Relaxed structures from a DFT study of these cases:
- Co(CO)3(NO) adsorbed on a full inhibitor layer of butanethiol (bound by BuSH → C4H9S* + ½ H2; 5.6 per nm²) on bare TiN(100)
- the reaction Co(CO)3(NO) → Co(CO)3* + NO* at a full inhibitor layer of butanethiol (bound by BuSH → C4H9S* + ½ H2; 5.6 per nm²) on bare TiN(100)
- the reaction Co(CO)3(NO) → O* + C3CoNO3* at a full inhibitor layer of butanethiol (bound by BuSH → C4H9S* + ½ H2; 5.6 per nm²) on bare TiN(100)
- the reaction [C4H9S]* + Co(CO)3(NO) → [C4H9S]Co(CO)2(NO)* + CO at a full inhibitor layer of butanethiol (bound by BuSH → C4H9S* + ½ H2; 5.6 per nm²) on bare TiN(100)
- Co(CO)3(NO) adsorbed on a full inhibitor layer of butanethiol (bound by BuSH → C4H9S* + ½ H2; 5.6 per nm²), less one molecule per cell, on bare TiN(100)
- the reaction [C4H9S]* + Co(CO)3(NO) → [C4H9S]Co(CO)2(NO)* + CO at a full inhibitor layer of butanethiol (bound by BuSH → C4H9S* + ½ H2; 5.6 per nm²), less one molecule per cell, on bare TiN(100)
- the reaction Co(CO)3(NO) → O* + C3CoNO3* at a full inhibitor layer of butanethiol (bound by BuSH → C4H9S* + ½ H2; 5.6 per nm²), less one molecule per cell, on bare TiN(100)

They can include metastable forms and reference structures, such as a clean host or a free molecule. Learned potentials proposed many of the starting structures, and made any amorphous part.

A slab (C39CoH81N81O4S9Ti80), relaxed in r2SCAN+rVV10 with the first 80 atoms held:
295
Lattice="13.3585 0 0 0 13.3585 0 0 0 30" pbc="T T F"
N 0 0 6
N 6.679 0 6
Ti 4.676 0.668 6
Ti 11.355 0.668 6
N 2.672 1.336 6
N 9.351 1.336 6
Ti 0.668 2.004 6
Ti 7.347 2.004 6
N 5.343 2.672 6
N 12.023 2.672 6
Ti 3.34 3.34 6
Ti 10.019 3.34 6
N 1.336 4.008 6
N 8.015 4.008 6
Ti 6.011 4.676 6
Ti 12.691 4.676 6
N 4.008 5.343 6
N 10.687 5.343 6
Ti 2.004 6.011 6
Ti 8.683 6.011 6
N 0 6.679 6
N 6.679 6.679 6
Ti 4.676 7.347 6
Ti 11.355 7.347 6
N 2.672 8.015 6
N 9.351 8.015 6
Ti 0.668 8.683 6
Ti 7.347 8.683 6
N 5.343 9.351 6
N 12.023 9.351 6
Ti 3.34 10.019 6
Ti 10.019 10.019 6
N 1.336 10.687 6
N 8.015 10.687 6
Ti 6.011 11.355 6
Ti 12.691 11.355 6
N 4.008 12.023 6
N 10.687 12.023 6
Ti 2.004 12.691 6
Ti 8.683 12.691 6
Ti 0 0 8.112
Ti 6.679 0 8.112
N 4.676 0.668 8.112
N 11.355 0.668 8.112
Ti 2.672 1.336 8.112
Ti 9.351 1.336 8.112
N 0.668 2.004 8.112
N 7.347 2.004 8.112
Ti 5.343 2.672 8.112
Ti 12.023 2.672 8.112
N 3.34 3.34 8.112
N 10.019 3.34 8.112
Ti 1.336 4.008 8.112
Ti 8.015 4.008 8.112
N 6.011 4.676 8.112
N 12.691 4.676 8.112
Ti 4.008 5.343 8.112
Ti 10.687 5.343 8.112
N 2.004 6.011 8.112
N 8.683 6.011 8.112
Ti 0 6.679 8.112
Ti 6.679 6.679 8.112
N 4.676 7.347 8.112
N 11.355 7.347 8.112
Ti 2.672 8.015 8.112
Ti 9.351 8.015 8.112
N 0.668 8.683 8.112
N 7.347 8.683 8.112
Ti 5.343 9.351 8.112
Ti 12.023 9.351 8.112
N 3.34 10.019 8.112
N 10.019 10.019 8.112
Ti 1.336 10.687 8.112
Ti 8.015 10.687 8.112
N 6.011 11.355 8.112
N 12.691 11.355 8.112
Ti 4.008 12.023 8.112
Ti 10.687 12.023 8.112
N 2.004 12.691 8.112
N 8.683 12.691 8.112
Ti 4.695 0.655 10.211
Ti 11.373 0.672 10.22
N 2.677 1.336 10.232
Ti 0.652 1.997 10.208
Ti 7.363 2.022 10.241
Ti 10.023 3.321 10.247
Ti 5.996 4.662 10.242
Ti 12.7 4.685 10.221
N 10.681 5.347 10.24
Ti 1.981 6.004 10.239
Ti 8.664 6.024 10.211
Ti 4.682 7.335 10.238
Ti 11.338 7.373 10.22
Ti 0.677 8.69 10.222
Ti 7.33 8.677 10.236
Ti 3.332 10.001 10.231
Ti 10.025 10.033 10.222
Ti 12.676 11.345 10.231
Ti 6.028 11.356 10.222
Ti 2.018 12.666 10.2
Ti 8.676 12.699 10.245
N 6.686 0.012 10.268
N 9.361 1.331 10.28
N 5.342 2.666 10.271
N 12.026 2.68 10.262
Ti 3.338 3.361 10.253
N 1.329 4.001 10.273
N 8.016 4.015 10.277
N 3.993 5.346 10.28
N 6.672 6.668 10.272
N 13.344 6.692 10.265
N 2.673 7.999 10.272
N 9.338 8.031 10.261
N 5.336 9.352 10.269
N 12.024 9.351 10.265
N 1.331 10.686 10.264
N 8.02 10.683 10.27
N 4.019 12.004 10.256
N 10.683 12.037 10.269
N 0.011 13.342 10.26
N 4.622 0.618 12.243
Ti 2.691 1.333 12.212
N 0.712 1.935 12.241
Ti 10.678 5.347 12.223
N 8.725 6.054 12.244
N 2.08 12.698 12.217
N 11.444 0.695 12.255
N 7.42 2.038 12.297
N 5.937 4.64 12.304
N 12.651 4.744 12.283
N 1.907 5.981 12.294
N 11.279 7.341 12.283
N 4.725 7.372 12.274
N 0.718 8.71 12.258
N 7.277 8.652 12.294
N 3.274 9.98 12.293
N 10.075 10.059 12.257
N 12.632 11.331 12.3
N 6.073 11.385 12.255
N 8.621 12.667 12.297
Ti 6.667 0.039 12.367
Ti 9.39 1.334 12.392
Ti 5.344 2.667 12.382
Ti 12.063 2.667 12.374
N 3.324 3.328 12.442
N 10.037 3.347 12.427
Ti 1.277 3.999 12.369
Ti 8.023 4.023 12.392
Ti 3.969 5.336 12.398
Ti 6.691 6.646 12.377
Ti 13.324 6.725 12.364
Ti 2.684 7.983 12.371
Ti 9.33 8.055 12.37
Ti 12.031 9.341 12.378
Ti 5.336 9.367 12.379
Ti 1.331 10.709 12.37
Ti 8.027 10.676 12.373
Ti 4.032 11.978 12.355
Ti 10.685 12.058 12.381
Ti 0.035 13.32 12.365
S 10.266 0.105 14.516
S 6.045 1.469 14.518
S 13.338 3.029 14.529
S 7.643 5.405 14.54
S 3.574 6.707 14.527
S 12.938 8.199 14.546
S 8.932 9.449 14.513
S 4.931 10.784 14.515
S 0.988 12.199 14.486
H 3.892 0.403 14.716
H 12.004 4.998 14.847
H 8.082 12.575 15.025
H 1.368 5.932 15.121
H 5.476 4.578 15.186
H 6.768 8.596 15.17
H 2.758 9.938 15.158
H 12.172 11.483 15.243
H 10.763 7.451 15.317
C 4.569 0.913 15.415
H 3.482 2.776 15.406
H 10.563 3.038 15.534
C 12.373 4.208 15.515
C 8.975 12.818 15.613
C 6.42 4.738 15.716
C 2.316 6.032 15.66
C 7.717 8.775 15.688
C 3.707 10.107 15.68
C 13.133 11.676 15.731
C 11.728 7.651 15.797
H 6.78 3.758 16.038
H 2.64 5.03 15.955
H 8.097 7.801 16.008
H 4.08 9.129 15.993
H 9.344 11.877 16.029
H 4.892 0.15 16.126
C 3.842 2.037 16.136
H 0.129 10.728 16.142
H 8.268 1.376 16.231
H 13.054 4.68 16.228
H 12.101 6.711 16.205
H 1.981 0.986 16.255
C 11.226 3.534 16.253
H 12.663 0.317 16.361
H 9.946 5.255 16.451
H 11.134 9.587 16.519
H 7.066 10.637 16.529
H 3.011 11.944 16.545
H 5.821 6.621 16.552
H 1.716 7.884 16.553
C 8.631 0.459 16.704
H 4.54 2.563 16.795
C 12.995 12.735 16.815
C 2.669 1.49 16.941
H 11.635 2.74 16.889
C 6.217 5.664 16.905
C 2.163 6.939 16.876
C 11.577 8.669 16.918
C 7.521 9.705 16.876
C 3.512 11.029 16.876
H 1.509 3.311 17.048
C 10.425 4.516 17.102
H 6.745 12.862 17.055
H 9.534 0.725 17.264
H 8.675 3.263 17.297
H 3.16 7.18 17.262
H 12.574 8.936 17.292
H 8.5 9.967 17.295
H 4.493 11.327 17.267
H 0.622 12.929 17.252
H 7.186 5.874 17.374
H 4.3 4.869 17.466
H 11.05 12.112 17.486
H 3.042 0.722 17.63
H 0.333 6.083 17.638
H 5.676 8.833 17.553
H 1.736 10.052 17.6
C 1.917 2.554 17.722
H 9.739 7.871 17.715
C 7.565 13.278 17.651
H 11.108 5.071 17.754
C 9.366 3.813 17.938
C 5.268 5.068 17.941
C 12.034 12.319 17.92
H 6.569 1.801 18.026
C 1.339 6.324 18.002
C 6.66 9.08 17.968
C 2.709 10.37 17.992
C 10.736 8.147 18.079
H 7.977 12.44 18.223
H 1.078 2.125 18.274
H 5.653 4.094 18.266
H 1.789 5.371 18.301
H 7.104 8.127 18.276
H 3.221 9.453 18.307
H 2.571 3.057 18.441
H 12.378 11.377 18.361
H 8.777 4.516 18.527
H 11.187 7.223 18.462
C 7.02 0.982 18.594
H 11.573 0.972 18.586
H 9.819 3.091 18.624
H 4.689 6.946 18.865
H 10.194 10.101 18.855
H 6.029 10.93 18.917
H 1.954 12.182 18.917
C 11.909 0.02 19.007
H 0.71 8.168 18.969
H 7.813 1.409 19.213
C 5.068 5.964 19.157
C 1.228 7.237 19.215
C 10.62 9.16 19.21
C 6.494 9.978 19.186
C 2.507 11.282 19.194
H 6.255 0.575 19.26
H 12.873 0.199 19.491
H 2.216 7.502 19.6
H 11.603 9.386 19.633
H 7.463 10.204 19.639
H 3.468 11.599 19.609
O 12.717 3.976 19.703
H 6.009 6.123 19.687
H 11.196 13.083 19.78
H 4.355 5.527 19.86
H 5.871 9.504 19.948
H 0.678 6.753 20.023
H 9.986 8.795 20.021
H 1.95 10.779 19.988
O 8.566 6.454 20.174
C 12.04 4.623 20.354
N 9.546 6.092 20.66
Co 10.949 5.621 21.355
C 11.978 6.975 21.892
O 12.605 7.865 22.233
C 10.806 4.627 22.83
O 10.689 3.993 23.77

A slab (C39CoH81N81O4S9Ti80), relaxed in r2SCAN+rVV10 with the first 80 atoms held:
295
Lattice="13.3585 0 0 0 13.3585 0 0 0 30" pbc="T T F"
N 0 0 6
N 6.679 0 6
Ti 4.676 0.668 6
Ti 11.355 0.668 6
N 2.672 1.336 6
N 9.351 1.336 6
Ti 0.668 2.004 6
Ti 7.347 2.004 6
N 5.343 2.672 6
N 12.023 2.672 6
Ti 3.34 3.34 6
Ti 10.019 3.34 6
N 1.336 4.008 6
N 8.015 4.008 6
Ti 6.011 4.676 6
Ti 12.691 4.676 6
N 4.008 5.343 6
N 10.687 5.343 6
Ti 2.004 6.011 6
Ti 8.683 6.011 6
N 0 6.679 6
N 6.679 6.679 6
Ti 4.676 7.347 6
Ti 11.355 7.347 6
N 2.672 8.015 6
N 9.351 8.015 6
Ti 0.668 8.683 6
Ti 7.347 8.683 6
N 5.343 9.351 6
N 12.023 9.351 6
Ti 3.34 10.019 6
Ti 10.019 10.019 6
N 1.336 10.687 6
N 8.015 10.687 6
Ti 6.011 11.355 6
Ti 12.691 11.355 6
N 4.008 12.023 6
N 10.687 12.023 6
Ti 2.004 12.691 6
Ti 8.683 12.691 6
Ti 0 0 8.112
Ti 6.679 0 8.112
N 4.676 0.668 8.112
N 11.355 0.668 8.112
Ti 2.672 1.336 8.112
Ti 9.351 1.336 8.112
N 0.668 2.004 8.112
N 7.347 2.004 8.112
Ti 5.343 2.672 8.112
Ti 12.023 2.672 8.112
N 3.34 3.34 8.112
N 10.019 3.34 8.112
Ti 1.336 4.008 8.112
Ti 8.015 4.008 8.112
N 6.011 4.676 8.112
N 12.691 4.676 8.112
Ti 4.008 5.343 8.112
Ti 10.687 5.343 8.112
N 2.004 6.011 8.112
N 8.683 6.011 8.112
Ti 0 6.679 8.112
Ti 6.679 6.679 8.112
N 4.676 7.347 8.112
N 11.355 7.347 8.112
Ti 2.672 8.015 8.112
Ti 9.351 8.015 8.112
N 0.668 8.683 8.112
N 7.347 8.683 8.112
Ti 5.343 9.351 8.112
Ti 12.023 9.351 8.112
N 3.34 10.019 8.112
N 10.019 10.019 8.112
Ti 1.336 10.687 8.112
Ti 8.015 10.687 8.112
N 6.011 11.355 8.112
N 12.691 11.355 8.112
Ti 4.008 12.023 8.112
Ti 10.687 12.023 8.112
N 2.004 12.691 8.112
N 8.683 12.691 8.112
Ti 4.695 0.655 10.211
Ti 11.373 0.672 10.22
N 2.677 1.336 10.232
Ti 0.652 1.997 10.208
Ti 7.364 2.022 10.241
Ti 10.023 3.321 10.247
Ti 5.996 4.662 10.242
Ti 12.7 4.685 10.221
N 10.681 5.347 10.24
Ti 1.981 6.005 10.239
Ti 8.664 6.024 10.211
Ti 4.682 7.335 10.238
Ti 11.338 7.373 10.22
Ti 0.677 8.69 10.222
Ti 7.33 8.678 10.236
Ti 3.332 10.001 10.231
Ti 10.025 10.034 10.222
Ti 12.676 11.345 10.231
Ti 6.028 11.357 10.222
Ti 2.018 12.666 10.2
Ti 8.676 12.7 10.245
N 6.686 0.012 10.268
N 9.362 1.331 10.28
N 5.342 2.666 10.271
N 12.026 2.68 10.262
Ti 3.338 3.361 10.253
N 1.329 4.001 10.273
N 8.016 4.015 10.277
N 3.993 5.346 10.28
N 6.672 6.668 10.272
N 13.344 6.692 10.265
N 2.673 7.999 10.272
N 9.338 8.031 10.261
N 5.336 9.352 10.269
N 12.024 9.351 10.265
N 1.331 10.686 10.264
N 8.02 10.683 10.27
N 4.019 12.004 10.256
N 10.683 12.037 10.269
N 0.011 13.342 10.26
N 4.622 0.618 12.243
Ti 2.691 1.333 12.212
N 0.712 1.935 12.241
Ti 10.678 5.347 12.222
N 8.725 6.054 12.244
N 2.08 12.698 12.217
N 11.444 0.696 12.255
N 7.42 2.038 12.296
N 5.937 4.64 12.304
N 12.651 4.744 12.283
N 1.906 5.981 12.294
N 11.279 7.341 12.282
N 4.725 7.372 12.275
N 0.718 8.71 12.258
N 7.277 8.652 12.293
N 3.274 9.98 12.293
N 10.075 10.059 12.257
N 12.632 11.331 12.3
N 6.073 11.385 12.255
N 8.621 12.667 12.298
Ti 6.667 0.039 12.367
Ti 9.39 1.334 12.392
Ti 5.344 2.667 12.381
Ti 12.063 2.667 12.374
N 3.324 3.328 12.442
N 10.036 3.347 12.427
Ti 1.277 3.998 12.369
Ti 8.023 4.023 12.392
Ti 3.969 5.336 12.398
Ti 6.692 6.646 12.377
Ti 13.324 6.725 12.364
Ti 2.684 7.983 12.372
Ti 9.33 8.055 12.37
Ti 12.031 9.342 12.378
Ti 5.336 9.367 12.379
Ti 1.332 10.709 12.37
Ti 8.027 10.676 12.373
Ti 4.033 11.978 12.355
Ti 10.685 12.058 12.381
Ti 0.035 13.32 12.365
S 10.268 0.105 14.516
S 6.046 1.47 14.517
S 13.336 3.027 14.529
S 7.642 5.404 14.54
S 3.571 6.707 14.528
S 12.934 8.197 14.546
S 8.93 9.451 14.513
S 4.932 10.784 14.515
S 0.989 12.196 14.486
H 3.899 0.392 14.721
H 12.019 5.005 14.853
H 8.084 12.574 15.022
H 1.358 5.952 15.12
H 5.47 4.586 15.182
H 6.766 8.6 15.169
H 2.755 9.951 15.16
H 12.167 11.494 15.239
H 10.748 7.472 15.305
C 4.572 0.914 15.416
H 3.46 2.763 15.388
H 10.545 3.064 15.508
C 12.373 4.205 15.518
C 8.976 12.818 15.613
C 6.416 4.738 15.713
C 2.307 6.037 15.659
C 7.715 8.776 15.687
C 3.707 10.111 15.68
C 13.13 11.673 15.728
C 11.715 7.652 15.789
H 2.62 5.029 15.947
H 6.77 3.754 16.029
H 8.094 7.801 16.004
H 4.073 9.129 15.989
H 9.345 11.877 16.03
H 4.899 0.16 16.135
C 3.835 2.039 16.125
H 0.118 10.719 16.131
H 8.271 1.378 16.225
C 11.213 3.536 16.238
H 13.052 4.664 16.241
H 12.073 6.703 16.189
H 1.99 0.965 16.276
H 12.685 0.315 16.372
H 9.956 5.271 16.468
H 11.148 9.591 16.526
H 7.072 10.639 16.533
H 5.829 6.621 16.559
H 1.761 7.903 16.557
H 3.041 11.956 16.551
C 8.628 0.459 16.701
H 4.531 2.584 16.771
C 13.003 12.726 16.82
C 2.676 1.488 16.948
H 11.607 2.722 16.86
C 6.219 5.659 16.907
C 2.167 6.939 16.879
C 11.578 8.663 16.918
C 7.522 9.703 16.878
C 3.523 11.03 16.88
H 1.492 3.293 17.037
H 6.743 12.853 17.035
C 10.425 4.513 17.105
H 9.527 0.723 17.268
H 8.655 3.284 17.275
H 3.165 7.139 17.285
H 12.578 8.912 17.295
H 8.501 9.96 17.299
H 4.507 11.307 17.277
H 0.631 12.903 17.262
H 7.189 5.859 17.376
H 4.294 4.884 17.466
H 11.047 12.122 17.479
H 3.066 0.737 17.645
H 0.283 6.176 17.603
H 5.668 8.847 17.551
H 1.718 10.1 17.593
C 7.552 13.282 17.638
C 1.917 2.554 17.719
H 9.728 7.883 17.707
H 11.115 5.046 17.768
C 9.356 3.809 17.926
C 5.265 5.064 17.939
C 12.033 12.316 17.919
H 6.54 1.803 17.973
C 1.296 6.348 17.983
C 6.656 9.079 17.966
C 2.701 10.383 17.988
C 10.728 8.144 18.074
H 7.96 12.454 18.227
H 1.089 2.122 18.287
H 5.638 4.081 18.252
H 1.685 5.365 18.267
H 7.09 8.119 18.265
H 3.183 9.447 18.294
H 2.57 3.077 18.425
H 12.363 11.368 18.357
H 8.778 4.508 18.533
H 11.166 7.213 18.453
C 6.983 0.993 18.56
H 11.593 0.972 18.591
H 9.798 3.065 18.596
H 4.725 6.943 18.887
H 10.209 10.102 18.859
H 6.055 10.93 18.931
H 2.009 12.212 18.931
C 11.914 0.013 19.009
H 0.778 8.212 18.977
H 6.207 0.59 19.215
H 7.761 1.431 19.19
C 5.083 5.948 19.166
C 1.224 7.242 19.214
C 10.624 9.154 19.211
C 6.504 9.969 19.192
C 2.526 11.288 19.2
H 12.877 0.178 19.5
H 2.22 7.43 19.622
H 11.609 9.366 19.634
H 7.477 10.174 19.648
H 3.496 11.563 19.624
O 12.74 3.978 19.712
H 6.027 6.081 19.698
H 11.193 13.082 19.777
H 4.362 5.517 19.864
H 5.873 9.499 19.949
H 0.625 6.783 20.001
H 9.984 8.794 20.019
H 1.946 10.798 19.985
O 8.588 6.512 20.137
C 12.045 4.619 20.351
N 9.553 6.113 20.624
Co 10.937 5.612 21.338
C 11.963 6.951 21.91
O 12.588 7.834 22.272
C 10.757 4.607 22.801
O 10.616 3.967 23.735

A slab (C36H81N80S9Ti80), relaxed in r2SCAN+rVV10 with the first 80 atoms held:
286
Lattice="13.3585 0 0 0 13.3585 0 0 0 27.5" pbc="T T F"
N 0 0 6
N 6.679 0 6
Ti 4.676 0.668 6
Ti 11.355 0.668 6
N 2.672 1.336 6
N 9.351 1.336 6
Ti 0.668 2.004 6
Ti 7.347 2.004 6
N 5.343 2.672 6
N 12.023 2.672 6
Ti 3.34 3.34 6
Ti 10.019 3.34 6
N 1.336 4.008 6
N 8.015 4.008 6
Ti 6.011 4.676 6
Ti 12.691 4.676 6
N 4.008 5.343 6
N 10.687 5.343 6
Ti 2.004 6.011 6
Ti 8.683 6.011 6
N 0 6.679 6
N 6.679 6.679 6
Ti 4.676 7.347 6
Ti 11.355 7.347 6
N 2.672 8.015 6
N 9.351 8.015 6
Ti 0.668 8.683 6
Ti 7.347 8.683 6
N 5.343 9.351 6
N 12.023 9.351 6
Ti 3.34 10.019 6
Ti 10.019 10.019 6
N 1.336 10.687 6
N 8.015 10.687 6
Ti 6.011 11.355 6
Ti 12.691 11.355 6
N 4.008 12.023 6
N 10.687 12.023 6
Ti 2.004 12.691 6
Ti 8.683 12.691 6
Ti 0 0 8.112
Ti 6.679 0 8.112
N 4.676 0.668 8.112
N 11.355 0.668 8.112
Ti 2.672 1.336 8.112
Ti 9.351 1.336 8.112
N 0.668 2.004 8.112
N 7.347 2.004 8.112
Ti 5.343 2.672 8.112
Ti 12.023 2.672 8.112
N 3.34 3.34 8.112
N 10.019 3.34 8.112
Ti 1.336 4.008 8.112
Ti 8.015 4.008 8.112
N 6.011 4.676 8.112
N 12.691 4.676 8.112
Ti 4.008 5.343 8.112
Ti 10.687 5.343 8.112
N 2.004 6.011 8.112
N 8.683 6.011 8.112
Ti 0 6.679 8.112
Ti 6.679 6.679 8.112
N 4.676 7.347 8.112
N 11.355 7.347 8.112
Ti 2.672 8.015 8.112
Ti 9.351 8.015 8.112
N 0.668 8.683 8.112
N 7.347 8.683 8.112
Ti 5.343 9.351 8.112
Ti 12.023 9.351 8.112
N 3.34 10.019 8.112
N 10.019 10.019 8.112
Ti 1.336 10.687 8.112
Ti 8.015 10.687 8.112
N 6.011 11.355 8.112
N 12.691 11.355 8.112
Ti 4.008 12.023 8.112
Ti 10.687 12.023 8.112
N 2.004 12.691 8.112
N 8.683 12.691 8.112
Ti 4.694 0.654 10.212
Ti 11.373 0.673 10.22
N 2.677 1.337 10.233
Ti 0.652 1.997 10.209
Ti 7.364 2.022 10.242
Ti 10.023 3.32 10.247
Ti 5.995 4.661 10.243
Ti 12.7 4.686 10.222
N 10.681 5.346 10.241
Ti 1.98 6.004 10.241
Ti 8.665 6.024 10.211
Ti 4.682 7.335 10.239
Ti 11.338 7.372 10.222
Ti 0.678 8.689 10.223
Ti 7.33 8.677 10.237
Ti 3.331 10 10.232
Ti 10.024 10.034 10.222
Ti 12.675 11.345 10.231
Ti 6.027 11.357 10.222
Ti 2.018 12.666 10.202
Ti 8.675 12.699 10.246
N 6.686 0.012 10.268
N 9.362 1.331 10.28
N 5.342 2.666 10.272
N 12.025 2.681 10.262
Ti 3.338 3.361 10.254
N 1.329 4.001 10.274
N 8.016 4.015 10.276
N 3.993 5.347 10.281
N 6.672 6.668 10.273
N 13.343 6.693 10.266
N 2.673 7.998 10.273
N 9.338 8.032 10.261
N 5.336 9.353 10.269
N 12.025 9.351 10.265
N 1.331 10.686 10.264
N 8.021 10.683 10.27
N 4.019 12.003 10.256
N 10.683 12.037 10.269
N 0.011 13.342 10.261
N 4.621 0.619 12.243
Ti 2.692 1.333 12.212
N 0.712 1.935 12.241
Ti 10.679 5.347 12.223
N 8.726 6.055 12.244
N 2.079 12.698 12.221
N 11.444 0.695 12.254
N 7.42 2.038 12.299
N 5.937 4.64 12.307
N 12.651 4.744 12.287
N 1.906 5.981 12.298
N 11.278 7.342 12.283
N 4.725 7.372 12.275
N 0.719 8.711 12.259
N 7.276 8.652 12.294
N 3.273 9.98 12.293
N 10.076 10.059 12.257
N 12.631 11.331 12.3
N 6.073 11.385 12.255
N 8.62 12.667 12.299
Ti 6.667 0.039 12.367
Ti 9.389 1.336 12.392
Ti 5.344 2.667 12.382
Ti 12.061 2.666 12.374
N 3.324 3.328 12.442
N 10.036 3.347 12.427
Ti 1.275 3.998 12.368
Ti 8.025 4.021 12.391
Ti 3.97 5.336 12.398
Ti 6.692 6.646 12.376
Ti 13.325 6.724 12.366
Ti 2.684 7.984 12.372
Ti 9.331 8.055 12.368
Ti 12.031 9.342 12.377
Ti 5.337 9.367 12.378
Ti 1.332 10.709 12.37
Ti 8.027 10.679 12.373
Ti 4.031 11.98 12.355
Ti 10.685 12.058 12.38
Ti 0.035 13.32 12.366
S 10.268 0.114 14.515
S 6.04 1.471 14.52
S 13.325 3.008 14.53
S 7.658 5.397 14.542
S 3.581 6.708 14.533
S 12.933 8.191 14.544
S 8.923 9.457 14.509
S 4.927 10.791 14.512
S 0.98 12.189 14.489
H 3.887 0.399 14.715
H 12.016 4.987 14.873
H 8.075 12.607 15.022
H 1.375 5.939 15.138
H 5.483 4.592 15.194
H 6.75 8.618 15.155
H 2.75 9.956 15.157
H 12.157 11.471 15.227
H 10.748 7.44 15.274
C 4.56 0.918 15.413
H 3.455 2.77 15.386
H 10.48 3.136 15.526
C 12.367 4.18 15.529
C 8.97 12.839 15.612
C 6.434 4.732 15.718
C 2.326 6.035 15.672
C 7.698 8.788 15.677
C 3.7 10.12 15.677
C 13.118 11.648 15.721
C 11.706 7.631 15.771
H 6.782 3.743 16.026
H 2.649 5.032 15.965
H 8.07 7.812 15.996
H 4.068 9.14 15.991
H 9.329 11.893 16.025
H 4.883 0.161 16.131
C 3.825 2.044 16.123
H 0.107 10.69 16.113
H 8.292 1.408 16.242
H 12.071 6.685 16.171
H 1.971 0.981 16.272
C 11.203 3.519 16.255
H 13.053 4.63 16.253
H 12.656 0.277 16.39
H 11.11 9.559 16.517
H 7.058 10.655 16.515
H 3.021 11.964 16.539
H 5.873 6.616 16.576
H 1.78 7.906 16.56
C 8.634 0.478 16.707
H 10.112 5.331 16.655
H 4.522 2.585 16.772
H 11.574 2.645 16.803
C 12.983 12.685 16.826
C 2.661 1.499 16.944
C 6.259 5.65 16.917
C 2.181 6.941 16.889
C 11.538 8.63 16.907
C 7.507 9.721 16.864
C 3.512 11.045 16.872
H 1.497 3.316 17.029
H 6.742 12.883 17.023
C 10.521 4.485 17.218
H 9.536 0.722 17.28
H 3.177 7.139 17.302
H 12.527 8.881 17.31
H 8.486 9.977 17.283
H 4.496 11.334 17.263
H 0.609 12.865 17.271
H 8.618 3.463 17.371
H 7.238 5.839 17.373
H 4.333 4.899 17.51
H 5.657 8.857 17.542
H 11.03 12.061 17.476
H 3.045 0.745 17.641
H 0.293 6.17 17.587
H 9.674 7.831 17.633
H 1.72 10.104 17.601
C 7.55 13.301 17.635
C 1.912 2.573 17.714
H 11.276 4.897 17.899
C 12.014 12.251 17.919
H 6.548 1.824 17.982
C 9.409 3.834 18.026
C 5.316 5.064 17.964
C 1.296 6.358 17.986
C 10.664 8.083 18.032
C 6.641 9.104 17.957
C 2.703 10.398 17.989
H 7.949 12.464 18.218
H 1.079 2.149 18.281
H 5.682 4.075 18.267
H 1.691 5.384 18.292
H 7.082 8.152 18.271
H 3.194 9.468 18.298
H 12.347 11.296 18.34
H 2.571 3.09 18.418
H 11.091 7.143 18.395
H 11.568 0.893 18.626
C 6.982 1.005 18.563
H 9.785 2.985 18.602
H 8.958 4.541 18.727
H 4.801 6.94 18.928
H 0.757 8.238 18.932
H 10.112 10.013 18.867
H 6.019 10.964 18.891
H 1.998 12.225 18.926
C 11.893 13.287 19.027
H 6.199 0.599 19.208
H 7.758 1.431 19.204
C 5.173 5.948 19.196
C 1.189 7.27 19.201
C 10.524 9.055 19.196
C 6.475 10.011 19.169
C 2.528 11.308 19.196
H 12.856 0.087 19.52
H 2.173 7.461 19.636
H 7.443 10.233 19.626
H 3.497 11.597 19.611
H 6.136 6.085 19.694
H 11.496 9.259 19.652
H 11.173 12.982 19.79
H 4.48 5.515 19.92
H 5.844 9.547 19.93
H 0.56 6.828 19.977
H 9.868 8.657 19.972
H 1.959 10.817 19.989
